[transition-state theory on rev-vdW-DF2//r2SCAN+rVV10] amorphous HfO2 with 6.7 OH per nm², reaction [C3H3N2]H* + Hf(NMe2)4 → [C3H3N2]Hf(NMe2)3* + HNMe2 (Hf(NMe2)4 = tetrakis(dimethylamido)hafnium) at a full inhibitor layer of imidazole (bound by imidazole + OH* → C3H3N2* + H2O; 3.3 per nm²), less one molecule per cell,, 1.19 nm² cell, gas at 10 Pa (remark: not checked against measurements; an unconfirmed saddle; one patch of a glass that a learned potential made; other bonds change too; with estimated vibrations): log10 of the first-order rate constant for reaction of the adsorbed species, in s⁻¹, at 250 °C = 11.8, log10 of the rate constant of the reverse reaction in s⁻¹ at 250 °C = 9.3, log10 of the reaction probability at 250 °C = 0.0